DFT results

| compound | symmetry | functional | remark | result |
|---|---|---|---|---|
| europium orthoniobate | P2/c | DFT-r2SCAN | the magnetic order is undecided | maximum local moment m_max 5.95 μB; saturation magnetization 0.00 T; energy advantage of parallel spin alignment over the best alternative arrangement 0.0 meV per magnetic atom |
| NiCoMn2O6 | R3 | r2SCAN+U | - | V/N 9.6 Å3/atom |
| B3O4F | Ama2 | DFT-r2SCAN | - | net magnetic moment μ 0.00 μ_B/atom |
| Hf2O(PO4)2 | C2/m | DFT-r2SCAN | - | heat of formation -3.12 eV atom⁻¹ |
| ThNiP | P63/mmc | DFT-r2SCAN | - | V/N 18.3 Å3/atom |
| MnInOsO6 | P-421m | DFT-r2SCAN | - | net magnetic moment μ 0.00 μ_B/atom |
| hafnium zirconium oxide (Hf2Zr3O10) | Imm2 | DFT-r2SCAN | - | calculated VBM–CBM gap 4.47 eV |
| Sr2CaAg2 | P4/mbm | DFT-r2SCAN | - | V/N 32.8 Å3/atom |
| titanium niobium oxide (TiNb2O3) | P4/mmm | r2SCAN+U | - | shear modulus 146 GPa; E-modulus 367 GPa |
| intermetallic Cs3Tl2In | I4/mmm | DFT-PBE | - | heat of formation -0.13 eV atom⁻¹ |
| Li2RuSbO6 | Pnn2 | DFT-r2SCAN | - | V/N 10.6 Å3/atom |
| thallium silver telluride (TlAgTe) | Pnma | DFT-HSE06 | - | calculated minimum direct band gap 1.24 eV |
| NaPd3SiP | Imm2 | DFT-r2SCAN | - | V/N 16.2 Å3/atom |
| intermetallic LuZn2Al2 | Cmmm | DFT-r2SCAN | - | shear modulus 58 GPa; E-modulus 143 GPa |
| gamma-chromium oxyhydroxide | Cmc2_1 | r2SCAN+rVV10 | - | maximum local moment m_max 2.41 μB; saturation magnetization 0.00 T |
| Li3Fe3Te2O12 | P1 | DFT-r2SCAN | - | calculated VBM–CBM gap 1.21 eV |